DFT results

Within DFT (PBE), hexagonal iron selenide (space group P63/mmc) is found to have a bulk modulus of 78 GPa. In experiments on FeSe (P4/nmm), the bulk modulus is 31 GPa (high-resolution neutron powder diffraction).